First-principles data

amorphous indium zinc oxide with an atomic In:Zn ratio of 1:1, O atom (bonded to 1 In and 2 Zn; 2.67 Å from the defect) at interstitial H (charge -1; as H on metal; nearest metals Zn at 1.6 Å, In at 2.0 Å, In at 2.7 Å, Zn at 2.7 Å and Zn at 2.8 Å)
functional: r2SCAN
remark: not checked against measurements; a learned potential made the glass; usually not the lowest form at this charge; includes a lasting rearrangement of the glass; without the cell's charged background, about 0.2 eV higher per unit of positive charge; with the core hole its sign may differ
initial-state O 1s binding-energy shift (relative to its element's mean in the defect-free film): -0.05 eV
initial-state O 1s binding-energy shift (relative to the same atom without the defect): -0.05 eV

amorphous indium gallium zinc oxide with an atomic ratio of In:Ga:Zn = 3:2:1, O atom (bonded to 2 In and 2 Ga; 3.59 Å from the defect) at interstitial H (charge +1; as a hydroxyl; nearest metals Ga at 2.5 Å, In at 2.7 Å, Zn at 2.8 Å, Ga at 3.1 Å and In at 3.1 Å)
functional: r2SCAN
remark: not checked against measurements; a learned potential made the glass; includes a lasting rearrangement of the glass; without the cell's charged background, about 0.2 eV higher per unit of positive charge; with the core hole its sign may differ
initial-state O 1s binding-energy shift (relative to its element's mean in the defect-free film): 0.57 eV
initial-state O 1s binding-energy shift (relative to the same atom without the defect): 0.23 eV

amorphous gallium zinc oxide with an atomic Ga:Zn ratio of 1:2, O atom (bonded to 1 Ga and 3 Zn; 3.72 Å from the defect) at an O vacancy (charge +2; the missing O was bonded to 3 Zn; nearest metals Zn at 1.8 Å, Zn at 1.9 Å, Ga at 3.0 Å, Ga at 3.1 Å and Ga at 3.2 Å)
functional: r2SCAN
remark: not checked against measurements; a learned potential made the glass; includes a lasting rearrangement of the glass; without the cell's charged background, about 0.2 eV higher per unit of positive charge; with the core hole its sign may differ
initial-state O 1s binding-energy shift (relative to its element's mean in the defect-free film): 0.56 eV
initial-state O 1s binding-energy shift (relative to the same atom without the defect): 0.20 eV

amorphous indium zinc oxide with an atomic In:Zn ratio of 1:5, O atom (bonded to 1 In and 3 Zn; 2.62 Å from the defect) at interstitial H (charge -1; as H on metal; nearest metals In at 1.8 Å, Zn at 1.8 Å, Zn at 2.8 Å, Zn at 2.9 Å and Zn at 3.0 Å)
functional: r2SCAN
remark: not checked against measurements; a learned potential made the glass; usually not the lowest form at this charge; without the cell's charged background, about 0.2 eV higher per unit of positive charge; with the core hole its sign may differ
initial-state O 1s binding-energy shift (relative to its element's mean in the defect-free film): -0.51 eV
initial-state O 1s binding-energy shift (relative to the same atom without the defect): -0.48 eV